We ran DFT-r2SCAN on YSc₂Ru intermetallic (Immm) and found that its zz component of the Ru electric-field-gradient tensor in its principal axis system is 8.24 ×10²¹ V/m², its ηQ(Ru) is 0.69, its Ru quadrupolar coupling constant CQ (absolute value) is 91.6 MHz and its frequency of the uppermost Ru NQR line is 25.5 MHz.

When Ti4C2SbS (P-6m2) is calculated with DFT-r2SCAN, the resistivity × MFP, worst axis is 33.7 ×10⁻¹⁶ Ω m².

When C₆H₆O₆U (Pnnm) is calculated with r²SCAN with spin–orbit coupling, the valence-band spin splitting Δv is 0.00 meV, the valence-band spin-splitting coefficient α is 0.00 eV Å, the spin splitting of the conduction band is 0.00 meV and the spin-splitting parameter α of the conduction band is 0.00 eV Å.

When the calcium cerium telluride CaCe₂Te₄ (I4̄2d) is calculated with r²SCAN+rVV10, the ΔHf is -1.77 eV atom⁻¹.

We ran r²SCAN+rVV10 on ordered Sn₀.₅Ge₀.₅Te (R3̄m) and found that its zz component of the Te electric-field-gradient tensor in its principal axis system is 0.00 ×10²¹ V/m².

We ran DFT-r2SCAN on Au₆GaBi intermetallic (P4/mmm) and found that its interband contribution to ε2 at 0.5 eV is 67, its interband contribution to ε2 at 0.75 eV is 75, its interband contribution to ε2 at 1 eV is 68, its interband contribution to ε2 at 1.25 eV is 39, its interband contribution to ε2 at 1.5 eV is 33 and its interband contribution to ε2 at 2 eV is 20.

We ran DFT-r2SCAN on Mg8RhZn2 (C2/m) and found that its Re(ε) at 633 nm is -16 and its absorptive part ε2 of the complex permittivity for 633 nm light is 23.

When the potassium titanium bromide KTiBr₃ (P1) is calculated with DFT-HSE06, the calculated Eg is 2.59 eV.

We ran DFT-r2SCAN on Y₂RhIr₃Ga₄ intermetallic (P4̄m2) and found that its D(EF) with spin-orbit interaction is 0.45 per eV per atom.

When C₈H₇N₃O₄ (P1̄) is calculated with r²SCAN+rVV10, the ΔHf is -0.34 eV atom⁻¹.

When the lithium yttrium plutonium sulfide Li₃YPu₂S₆ (C2/m) is calculated with DFT-r2SCAN, the E_hull is 9 meV atom⁻¹, the E_coh per atom is 4.73 eV atom⁻¹, the density is 5.16 g cm⁻³ and the formation energy per atom including spin-orbit coupling is -1.967 eV atom⁻¹.

We ran r²SCAN+rVV10 on ordered K₀.₅Li₀.₅CuCl₂ (I222) and found that its distance between the nearest copper and chlorine atoms is 2.15 Å, its distance between the nearest lithium and chlorine atoms is 2.37 Å and its distance between the nearest potassium and chlorine atoms is 3.21 Å.